First-principles data

formula  functional  result
film of ZnGa2O4(111) on Ca2SnO4(010)  r2SCAN+rVV10  work per unit area to separate the interface into two free surfaces 2.68 J/m^2; shortest nearest-neighbor distance across the interface 1.76 Å; interfacial dipole energy -0.0112 eV
film of YMg(110) on LuMg(110)  r2SCAN+rVV10  work per unit area to separate the interface into two free surfaces 2.39 J/m^2; shortest nearest-neighbor distance across the interface 3.22 Å; Φ(film) − Φ(substrate) -0.103 eV
film of NaCl(110) on Cu3NbSe4(110), fit 2  r2SCAN+rVV10  work per unit area to separate the interface into two free surfaces 0.603 J/m^2; shortest nearest-neighbor distance across the interface 2.21 Å; interfacial dipole energy -0.479 eV
P63/mcm Y5Si3(10-10) on Fm-3m NdS(100)  r2SCAN+rVV10  work per unit area to separate the interface into two free surfaces 1.40 J/m^2; shortest nearest-neighbor distance across the interface 2.75 Å; Φ(film) − Φ(substrate) 0.491 eV